{"compound": "ordered In0.25Ga0.75P0.5As0.5", "space_group": "Cm, #8", "system": "(010) surface plane, d_slab = 4.0 Å", "method": "GGA-PBEsol", "electron affinity [eV]": 3.72}
{"compound": "LaCu3", "space_group": "P63/mmc, #194", "method": "r²SCAN", "formation energy [eV per atom]": -0.08}
{"compound": "IrRhCoNi", "space_group": "R3m", "system": "(11-20) surface, 7.9 Å film", "method": "HSE", "remark": "doubtful", "work function [eV]": 4.50}
{"compound": "InAl4BAs6", "space_group": "P3m1, #156", "system": "point defect Sn(As) (site 4 of 6), 1/24 substitution", "method": "r²SCAN", "remark": "doubtful: the moment doesn't fit the electron count, so bands are partly filled on this k-mesh", "calculated gap between filled and empty levels [eV]": 0.000}
{"compound": "Ag8SF6", "space_group": "R-3, #148", "system": "point defect O(F), 1/12 substitution", "method": "r²SCAN", "lattice constant c [Å]": 9.550, "mean distance from the doped site to its 4 nearest neighbours [Å]": 2.214, "change in volume per atom [%]": -2.915}
{"compound": "Ni2HfGe2", "space_group": "P4/nmm, #129", "system": "(100) surface plane, d_slab = 3.8 Å", "method": "HSE", "density of states within about 0.2 eV of the Fermi level [states/eV per atom]": 0.480}
{"compound": "CuZrI6", "space_group": "C2, #5", "system": "neutral point defect V(Zr), 32-atom supercell", "method": "r2SCAN+D3(BJ)", "remark": "doubtful: the moment doesn't fit the electron count, so bands are partly filled on this k-mesh", "net spin moment of the cell [μB]": 2.174, "largest spin moment on one atom [μB]": 0.307}
{"compound": "ordered In0.2Ga0.8P0.4Sb0.6", "space_group": "R3m, #160", "system": "(11-20) surface plane, d_slab = 8.4 Å", "method": "GGA-PBEsol", "surface energy [J/m²]": 0.54}
{"compound": "CaMgLa4Se3S3", "space_group": "P2/m, #10", "method": "PET-OMat-S (machine-learned potential)", "bulk modulus [GPa]": 64}
{"compound": "Pd5CuGa6", "space_group": "Cmmm, #65", "system": "(010) surface plane, d_slab = 19.5 Å", "method": "HSE", "calculated band gap [eV]": 0.00}
{"compound": "ZrSnSe4", "system": "point defect Ga(Sn) in a sheet, Ga doping level: 25%", "method": "rSCAN", "work function [eV]": 6.39}
{"compound": "ordered Sn0.125Ge0.875", "space_group": "R3, #146", "system": "point defect As(Ge) (site 1 of 3), 1/28 substitution", "method": "r2SCAN+SOC", "remark": "doubtful: it includes the strain energy of another functional's geometry", "substitution energy [eV]": -0.02}
{"compound": "NaLi2LaP2", "space_group": "P-3m1", "system": "(10-10) surface, 11.1 Å film", "method": "HISS", "calculated band gap [eV]": 1.42}
{"compound": "ZrBi", "space_group": "P213, #198", "system": "neutral point defect N(i), Zr-rich environment, 32 atoms per supercell", "method": "GGA-PBEsol", "formation energy [eV]": -0.84}
{"compound": "Au4InGa2", "space_group": "R-3m", "system": "(10-11) surface, 3.6 Å film", "method": "r²SCAN", "surface energy [J/m²]": 0.61}
{"compound": "ordered Rh2ZnSn0.5Si0.5", "space_group": "P4/mmm, #123", "system": "neutral point defect C(i), 32-atom cell, chemical potentials of the pure elements", "method": "HSE", "remark": "doubtful: it includes the strain energy of another functional's geometry", "formation energy [eV]": 2.30}